* bare, unpassivated (0001) surface of the α polymorph of Al2O3, surface Al atom (bonded to 3 O, and to O of the adsorbate; 0.3 Å above the adsorbate-free surface's top heavy atom) beside intact adsorbed Si(OEt)4, θ = 0.73 nm⁻²: r2SCAN ΔSCF on r2SCAN+rVV10 geometries (remark: its lab check passed, but had no case like this) binding energy offset of the aluminum 2p3/2 photoemission peak from the substrate's own peak -0.12 eV, initial-state contribution to the Al 2p3/2 core-level shift relative to the substrate peak -0.47 eV, final-state relaxation term in BE(Al 2p3/2) − BE(substrate Al 2p3/2) 0.35 eV
* fluorosilicate glass (SiOF) with 7% F (modelled as Si36F8O68), one N2 molecule, at one cell's bottleneck, in a ring of 8 Si and 8 O atoms, centred 2.42 Å from the nearest atom of the undisturbed glass, closest contact N to O 2.73 Å: r2SCAN+rVV10 (remark: the glass is a bond-switching model) distance covered in the barrier-crossing hop 4.5 angstrom, Δr_max of the glass atoms (initial to final state of the jump) 0.3 angstrom, ΔE‡ for that one hop from the shallower to the deeper site (coarser settings) 0.10 eV, activation energy for that single hop out of the deeper well (coarser computational settings) 0.56 eV
* gaseous nBu, name: butyl radical: ωB97M-V//ωB97X-D3(BJ) (remark: the ion is at best metastable) C 2p character of the added electron's orbital in the geometry-optimised anion 81 %, C 2s character of the added electron's orbital in the geometry-optimised anion 8 %, H 1s character of the added electron's orbital in the geometry-optimised anion 7 %, rms radius of the added electron's orbital at the anion equilibrium geometry 1.7 angstrom
* wurtzite Al0.67Sc0.33N(0001) capacitor with short-circuited Al(111) electrodes, 8 cation planes thick, ordered alloy with zigzag chains of the rarer cation, fcc Al strained to fit the film, abrupt single-domain model, with 1 N removed and 1 O added for each outermost cation at its top interface, polarized away from the top interface: RPBE on r2SCAN+rVV10 geometries (remark: not checked against measurements; an electrode reconstructed in the reference capacitor) electron barrier shift ΔΦe at the upper interface (nonstoichiometric minus stoichiometric) -0.32 eV
* methyl-functionalized amorphous SiO2 (model of SiOCH) with 2.8 Si-CH3/nm² and 1.4 OH/nm², reaction HCOOH → O2CH* + H* (by O-H scission, opening one of the surface's Si-O bonds), 1.45 nm² surface unit cell: r2SCAN+rVV10 (remark: not checked against measurements; one patch of a glass that a learned potential made; the slab may have a lower form) reaction energy before product desorption, relative to the separated reactants 0.27 eV
* In2O3 (amorphous), O atom (bonded to 3 In; 3.85 Å from the defect) at an O vacancy (charge 0; the missing O was bonded to 4 In; nearest metals In at 1.8 Å, In at 2.0 Å, In at 2.6 Å, In at 3.0 Å and In at 3.7 Å): r²SCAN (remark: not checked against measurements; a learned potential made the glass; it may ionize in a larger cell; with the core hole its sign may differ) O 1s XPS binding energy shift (initial-state approximation) referenced to the mean of all O sites in the defect-free film 0.17 eV, defect-induced initial-state shift in the O 1s binding energy of the same atom 0.11 eV
* amorphous HfO2 with 6.7 OH per nm², reaction OH* + BuSH → SBu* + H2O (BuSH = butanethiol), 1.19 nm² cell, gas at 10 Pa: transition-state theory on HSE06-D3(BJ)//r2SCAN+rVV10 (remark: r2SCAN+rVV10 missed its lab check on sticking probabilities; a lower path may exist; one patch of a glass that a learned potential made; with estimated vibrations) log k (base 10, k in s⁻¹) for the surface reaction from the adsorbed state at 250 °C 8.4
* amorphous In-Ga-Zn oxide (In:Ga:Zn = 4:2:3): r²SCAN (remark: a learned potential made the glass; sensitive to soft modes) ionic part of the static dielectric constant 9.4
* amorphous In-Ga oxide (In:Ga = 1:1), In atom (bonded to 6 O at 2.07 to 2.51 Å), defect-free, quenched sample 2: r²SCAN (remark: such values missed their lab check, which had only other elements; a learned potential made the glass) indium-115 quadrupolar coupling C_Q 264 MHz, electric-field-gradient (EFG) asymmetry η 0.29
* dissociation of adsorbed cyclo[CH(O)CHCHCHCHCH] into cyclo[CCHCH(O)CHCHCH]* and H* on Ir(211): RPBE//rev-vdW-DF2 (remark: not checked against measurements) ΔE_rxn (species adsorbed separately) 0.37 eV
* amorphous In-Ga-Zn-O (In:Ga:Zn = 5:1:3), O atom (bonded to 2 In and 2 Zn; 3.59 Å from the defect) (the higher in shift of 2 such) at interstitial H (charge +1; as a hydroxyl; nearest metals Zn at 2.6 Å, In at 2.8 Å, Zn at 2.8 Å, In at 2.9 Å and Ga at 3.0 Å): r²SCAN (remark: not checked against measurements; a learned potential made the glass; includes a lasting rearrangement of the glass; without the cell's charged background, about 0.2 eV higher per unit of positive charge; with the core hole its sign may differ) O 1s XPS binding energy shift (initial-state approximation) referenced to the mean of all O sites in the defect-free film 0.14 eV, defect-induced initial-state shift in the O 1s binding energy of the same atom -0.12 eV
* zinc(II) oxide, V_Zn–In_Zn pair, charge +1, spin 1, about Cs symmetry, nucleus: In with 4 O at 1.99 to 2.14 Å, part of the defect, 4.57 Å from the atom with the most spin: DD-PBE0 on HSE06 geometries net unpaired spin inside the atomic Voronoi polyhedron -0.001 electrons
* W(110) whose terrace holds 8.0 F atoms per nm², etch step *WOF + *F → WOF2(g) (the W is an adatom, and takes F from the terrace), surface unit cell of 1.13 nm²: r2SCAN+rVV10 (remark: not checked against measurements; other bonds change too; the product is barely a minimum) reaction energy to the adsorbed products, before desorption 0.82 eV
* NH4⁺-assisted Si–O cleavage by aqueous HF2⁻ in the Si(OSiH3)(OH)2-OSiH3 model of SiO2, 3 additional explicit water molecules, 1 M preassociated etchant, associative pathway: ωB97M-V/SMD//B3LYP-D4 (remark: this method missed its lab check) electronic part (gas phase) of the Gibbs activation barrier at 25 °C -36.6 kJ mol⁻¹, continuum solvation correction ΔΔG_solv to the free-energy barrier at 25 °C 13.9 kJ mol⁻¹, contribution of the zero-point energy change to the free energy of activation at 25 °C 15.6 kJ mol⁻¹, finite-temperature enthalpy correction to the Gibbs free energy barrier (without ZPVE) at 25 °C -4.8 kJ mol⁻¹, activation entropy term −TΔS‡ at 25 °C 66.7 kJ mol⁻¹
* H-capped silicon (100)-(2×1) surface, one H on each atom of the dimers, reaction Ru(cymene)(chd) → Ru(cymene)* + chd (Ru(cymene)(chd) = (1,3-cyclohexadiene)(p-cymene)ruthenium), 1.18 nm² slab cell, gas phase at 10 Pa: transition-state theory on rev-vdW-DF2//r2SCAN+rVV10 (remark: this method missed its lab check on sticking probabilities; a lower path may exist; crowded by its periodic images; the adsorbed product is no minimum) log10 of the net rate per site in s⁻¹ at 150 °C, for this reaction in the absence of competing ones -10.3, log10 of the net rate per site in s⁻¹ at 250 °C, for this reaction in the absence of competing ones -8.6, log10 of the net rate per site in s⁻¹ at 350 °C, for this reaction in the absence of competing ones -7.4, log10 of the net rate per site in s⁻¹ at 450 °C, for this reaction in the absence of competing ones -6.5
* Si0.5Ge0.5(100)-(2×1) slab with one H adsorbed on each atom of the surface dimers, reaction Ge-H* + Si2H6 → Ge-SiH2(SiH3)* + H2, 1.22 nm² surface unit cell: HSE06-D3(BJ)//r2SCAN+rVV10 (remark: not checked against measurements; one random arrangement of the alloy) reaction energy before product desorption, relative to the separated reactants -0.67 eV, ΔE_rxn (separated reactants → separated products) -0.63 eV, energy required to desorb the gaseous product 0.04 eV
* gaseous SiO2, name: silicon dioxide: binary-encounter-Bethe (BEB) theory on Hartree-Fock orbitals with an ωB97M-V threshold (remark: not checked against measurements) total ionization cross section at an incident electron energy of 15 eV 0.238 Å², total ionization cross section at an incident electron energy of 20 eV 1.33 Å², total ionization cross section at an incident electron energy of 30 eV 3.05 Å², total ionization cross section at an incident electron energy of 50 eV 4.63 Å², total ionization cross section at an incident electron energy of 70 eV 5.15 Å², total ionization cross section at an incident electron energy of 100 eV 5.24 Å²
* the gas-phase dissociation FeH2(CO)2 → FeH(CO)2 + H: r2SCAN-D4//ωB97X-D3(BJ) (remark: not checked against measurements; a ground state's spin is unsure) bond dissociation energy at 0 K 2.69 eV
* the reaction BH3* → BH2* + H* on Ru(0001) precovered with 2.5 acac per nm², 1.59 nm² cell, acac: acetylacetonate: harmonic transition-state theory on optB88-vdW//rev-vdW-DF2 (remark: the same calculation in rev-vdW-DF2 missed its lab check on clean surfaces' barriers; any barrier to entering the layer is left out) base-10 logarithm of the reaction probability per incident gas molecule at 300 °C, if not blocked by the layer 0.0
* 3C-SiC (space group F-43m), interstitial Zn, charge +2, no free-carrier scattering, 1e20 defects/cm³: PBEsol (partly with r2SCAN force constants) + T-matrix and Boltzmann transport (remark: the same calculation in r2SCAN missed its lab check on dopants that give free carriers; the defect's scattering is probably a little low) mean phonon-defect scattering rate at 2 THz (force-constant perturbation only) 0.12 ns⁻¹, mean phonon-defect scattering rate at 3 THz (force-constant perturbation only) 0.71 ns⁻¹, mean phonon-defect scattering rate at 4 THz (force-constant perturbation only) 2.7 ns⁻¹, mean phonon-defect scattering rate at 6 THz (force-constant perturbation only) 21 ns⁻¹, mean phonon-defect scattering rate at 8 THz (force-constant perturbation only) 99 ns⁻¹, mean phonon-defect scattering rate at 12 THz (force-constant perturbation only) 160 ns⁻¹
* MgRuSn4 (space group I4/mcm, tetragonal), cell and coordinates from the r²SCAN meta-GGA: r2SCAN + Boltzmann transport with a constant mean free path (remark: this method missed its lab check; the mean Hall coefficient's sign depends on the scattering that is assumed; so anisotropic that a polycrystal's value can lie far from the mean) ordinary Hall coefficient for B ∥ a and ωcτ ≪ 1 at 295 K (RH < 0 for electrons) -15.2 ×10⁻¹⁰ m³/C, RH (ordinary, B → 0, B ∥ c, T = 295 K, negative if electron-like) -25.6 ×10⁻¹⁰ m³/C, directional mean of the ordinary Hall coefficient for ωcτ ≪ 1 at 295 K (RH < 0 for electrons) -18.6 ×10⁻¹⁰ m³/C
* Pd (space group Fm-3m), solute Cd on the (111) surface, unreconstructed, with the B step (close-packed, with a triangular microfacet), on the vicinal (332) surface with terraces 12.7 Å wide, one Cd per 8.2 Å of step, with Cd as an adatom on the terrace, in an fcc hollow: GGA-PBEsol (remark: not checked against measurements; on a coarse k-mesh) energy above the most favorable adatom position on the terrace 0.01 eV
* h-boron nitride (space group P63/mmc, hexagonal), Be_B: r2SCAN+rVV10 with HSE06 band edges + a polaron self-interaction correction (remark: may be too deep; the host's gap may be too narrow; this method missed its lab check) (0/-) acceptor level above the valence band 1.24 eV, (0/-) acceptor level below the conduction band 4.27 eV [experiment: BN (cubic, F-43m): defect level above the valence band = 0.23 eV (for Be, acceptor, activation energy); BN (zinc blende, F-43m): defect level above the valence band = 0.3 eV (for Be, acceptor, activation energy, electrical measurements)]
* the reaction Ni(C2H5)Cl* → Ni(C2H4)Cl* + H* on Al/Ni-terminated NiAl(110): r2SCAN+rVV10//rev-vdW-DF2 (remark: the same calculation in rev-vdW-DF2 missed its lab check; the barrier may be too low, as DFT didn't follow the whole path) intrinsic activation energy of the surface step, from the adsorbed reactant 0.50 eV